Crystal  Case  Functional  Wiberg bond order from Cu to the ligand's ring N  Lowest Wiberg bond order from Cu to water  Highest Wiberg bond order from Cu to water
aqueous [Cu(C10H8N2)(H2O)4]²⁺  octahedral, doublet, ligand bound by 2 ring N; ligand, in any protonation state: 2,2′-bipyridine  ωB97M-V/SMD//B3LYP-D4 with no outer waters  0.25  0.06  0.15